chalcopyrite copper thiogallate (space group I$\bar{4}$2d) by r2SCAN -> elastic-constant Debye temperature T$_D$ 370.5 K; vs expt.: Debye temperature = 356 K (T to 0 K limit)
Cs-K-Mg-Pb compound CsKMgPb (space group P2$_1$/m) by r2SCAN -> elastic-constant Debye temperature T$_D$ 119.7 K
zirconium molybdenum silicide (Zr$_2$MoSi$_2$) (space group C2/m) by r2SCAN -> elastic-constant Debye temperature T$_D$ 480.1 K
Mn-Pd-Ag compound MnPd$_4$Ag (space group P$\bar{1}$) by MACE-MPA-0 (machine-learned potential) -> elastic-constant Debye temperature T$_D$ 281.4 K
Mg-Ni-Al compound MgNi$_2$Al (space group Fm$\bar{3}$m) by MACE-MPA-0 (machine-learned potential) -> elastic-constant Debye temperature T$_D$ 456.6 K
magnesium manganese oxide (Mg$_3$MnO$_4$) (space group Pmmm) by PBEsol -> elastic-constant Debye temperature T$_D$ 763.2 K
Li$_2$HgSiS$_2$Se$_2$ (space group Fmm2) by PBEsol -> elastic-constant Debye temperature T$_D$ 227.4 K
niobium palladium telluride (Nb$_2$PdTe$_4$) (space group C2/m) by PBEsol -> elastic-constant Debye temperature T$_D$ 230.7 K
aluminum selenide (AlSe$_2$) (space group P1) by HSE06 -> elastic-constant Debye temperature T$_D$ 202.6 K
bct elemental tin (space group I4/mmm) by AM05 -> elastic-constant Debye temperature T$_D$ 151.3 K; vs expt.: Sn (metallic, I41/amd): Debye temperature = 200 K
ordered InP$_{0.5}$As$_{0.25}$Sb$_{0.25}$ (space group Pmm2) by PBEsol -> elastic-constant Debye temperature T$_D$ 244.9 K
Ag2CaCl4 (space group C2/m), on the lattice of Ag2CaBr4 by GFN1-xTB (tight binding) -> elastic-constant Debye temperature T$_D$ 156.7 K
LaZn2In (space group Pmma) by PET-OMat-S (machine-learned potential) -> elastic-constant Debye temperature T$_D$ 207.3 K
Sr2Ta2O7 (space group C2/m) by r2SCAN -> elastic-constant Debye temperature T$_D$ 274.7 K
MgIn$_2$SiO$_6$ (space group R$\bar{3}$) by PBEsol -> elastic-constant Debye temperature T$_D$ 592.2 K
Sb$_4$N$_6$O (space group Pnnm) by HSE06 -> elastic-constant Debye temperature T$_D$ 294.4 K
SrMg3PbN4 (space group Cm) by PBEsol -> elastic-constant Debye temperature T$_D$ 335.4 K
diarsenic trioxide (space group P$\bar{4}$2$_1$c) by PBEsol -> elastic-constant Debye temperature T$_D$ 227.3 K; vs expt.: As2O3 (phase not stated): Debye temperature = 140 K (measured at about half the Debye temperature)
BAl$_6$P$_2$As$_5$ (space group Imm2) by PET-OMAD-S (machine-learned potential) -> elastic-constant Debye temperature T$_D$ 415.9 K
sodium aluminum vanadium oxide (Na$_2$AlVO$_4$) (space group P2/m) by MACE-MPA-0 (machine-learned potential) (remark: not the ground state) -> elastic-constant Debye temperature T$_D$ 669.0 K
magnesium zinc oxide (Mg$_4$Zn$_3$O$_7$) (space group R3m) by rigid-ion Morse (force field) -> elastic-constant Debye temperature T$_D$ 711.2 K
strontium vanadium oxide (SrVO$_3$) (space group P2$_1$/m) by r2SCAN -> elastic-constant Debye temperature T$_D$ 429.1 K
Sc$_4$SiSe$_3$ (space group Cmmm) by HSE06 -> elastic-constant Debye temperature T$_D$ 419.9 K
Nb6Mo5Ni (space group Immm) by r2SCAN -> elastic-constant Debye temperature T$_D$ 398.1 K
Mo-Rh-Al compound Mo$_2$RhAl (space group P4/mmm) by HSE06 -> elastic-constant Debye temperature T$_D$ 480.7 K
Nb11Cr (space group Cmmm) by r2SCAN -> elastic-constant Debye temperature T$_D$ 200.0 K
cesium rubidium calcium hydride (CsRbCaH$_4$) (space group Cmcm) by PBEsol -> elastic-constant Debye temperature T$_D$ 244.2 K
La-Pd-Cu compound La$_2$PdCu (space group P4/mmm) by PBEsol -> elastic-constant Debye temperature T$_D$ 159.1 K
ordered Ba$_{0.5}$Sr$_{0.5}$SnSe$_2$ (space group P2/m) by r2SCAN -> elastic-constant Debye temperature T$_D$ 232.7 K
Ag$_3$TaS$_3$Te (space group R3m) by PBEsol -> elastic-constant Debye temperature T$_D$ 173.2 K
Rh-In compound RhIn$_2$ (space group Fmmm) by PET-OMat-S (machine-learned potential) -> elastic-constant Debye temperature T$_D$ 242.8 K
calcium lutetium selenide (CaLu$_3$Se$_4$) (space group Cmmm) by r2SCAN -> elastic-constant Debye temperature T$_D$ 271.7 K